Crystal & Method & Remark & Interlayer mass-transport rate per path, hopping mechanism, downward, at 250 °C [s⁻¹] & Interlayer mass-transport rate per path, hopping mechanism, downward, at 400 °C [s⁻¹] \\
\hline
single Cu adatom at a B-type step on Cu(111) with W in every other edge site & transition-state theory on RPBE with PBEsol's prefactor & the same calculation in r2SCAN+rVV10 missed its lab check on barriers; the added element's arrangement is assumed; only a scale, as the barrier is under 3 kT & 1.8e+11 & 3.2e+11 \\